Calculated properties

With SevenNet-0 (machine-learned potential), we obtain for chalcopyrite CdSiAs₂ (space group I-42d) a C44 of 21.42 GPa, a νH of 0.363, an aggregate compressional wave velocity VP of 4.105 km s⁻¹, a transverse sound velocity vt of the polycrystalline aggregate of 1.902 km s⁻¹ and a Debye temperature ΘD from the average sound velocity of 218.0 K.

With Stillinger-Weber (force field), we obtain for Cd₂HgSeTe₂ (space group P3m1) a C44 of 18.41 GPa, a νH of 0.306, an aggregate compressional wave velocity VP of 3.320 km s⁻¹, a transverse sound velocity vt of the polycrystalline aggregate of 1.755 km s⁻¹ and a Debye temperature ΘD from the average sound velocity of 184.6 K.

Calculations on AgCuIn4 (space group I422) with MACE-MPA-0 (machine-learned potential) yield a C44 of 8.38 GPa.

With MACE-MPA-0+D3(BJ) (machine-learned potential), we obtain for the scandium indium oxide ScInO₃ (space group R-3) a C44 of 73.24 GPa, a νH of 0.313, an aggregate compressional wave velocity VP of 6.881 km s⁻¹, a transverse sound velocity vt of the polycrystalline aggregate of 3.587 km s⁻¹ and a Debye temperature ΘD from the average sound velocity of 516.3 K.

Calculations on CoPdNi (space group P3m1) with EAM (force field) yield a C44 of 49.04 GPa.

Calculations on Ta3Mn3Sn2 (space group P-6m2) with PET-OMat-S (machine-learned potential) yield a C44 of 29.95 GPa, a highest Gamma-point phonon wavenumber of the calculated cell of 203.9 cm⁻¹, a νH of 0.347, an aggregate compressional wave velocity VP of 3.864 km s⁻¹, a transverse sound velocity vt of the polycrystalline aggregate of 1.871 km s⁻¹ and a Debye temperature ΘD from the average sound velocity of 241.8 K.

With DFT (PBEsol), we obtain for PbSnSSe (space group R3m) a C44 of 49.03 GPa, a νH of 0.256, an aggregate compressional wave velocity VP of 3.810 km s⁻¹, a transverse sound velocity vt of the polycrystalline aggregate of 2.182 km s⁻¹ and a Debye temperature ΘD from the average sound velocity of 241.0 K.

Calculations on TlGaTe2 (space group I4/mcm) with r2SCAN meta-GGA yield a C44 of 15.18 GPa, a νH of 0.261, an aggregate compressional wave velocity VP of 2.546 km s⁻¹, a transverse sound velocity vt of the polycrystalline aggregate of 1.448 km s⁻¹ and a Debye temperature ΘD from the average sound velocity of 151.7 K. Measurements on it find a Debye temperature of 155 K (TlSe type).

With DFT (PBE), we obtain for the barium aluminum phosphide BaAl₂P₂ (space group P6₃/mmc) a C44 of 38.84 GPa, a νH of 0.225, an aggregate compressional wave velocity VP of 5.741 km s⁻¹, a transverse sound velocity vt of the polycrystalline aggregate of 3.418 km s⁻¹ and a Debye temperature ΘD from the average sound velocity of 387.2 K.

With PET-OMat-S (machine-learned potential), we obtain for the chromium molybdenum tungsten nitride Cr₄MoW₃N₈ (space group P-3m1) a C44 of 253.3 GPa, a highest Gamma-point phonon wavenumber of the calculated cell of 627.2 cm⁻¹, a νH of 0.221, an aggregate compressional wave velocity VP of 7.057 km s⁻¹, a transverse sound velocity vt of the polycrystalline aggregate of 4.222 km s⁻¹ and a Debye temperature ΘD from the average sound velocity of 660.8 K.

With PET-OMAD-S (machine-learned potential), we obtain for In8AsP3Sb4 (space group P3m1) a C44 of 18.30 GPa, a highest Gamma-point phonon wavenumber of the calculated cell of 295.8 cm⁻¹ and a mixing enthalpy with respect to P3m1 In₂AsSb and P3m1 In₂PSb of -0.257 meV atom⁻¹.

Calculations on chalcopyrite MgGeAs₂ with r2SCAN meta-GGA yield a C44 of 42.09 GPa, a νH of 0.290, an aggregate compressional wave velocity VP of 4.893 km s⁻¹, a transverse sound velocity vt of the polycrystalline aggregate of 2.663 km s⁻¹ and a Debye temperature ΘD from the average sound velocity of 303.9 K.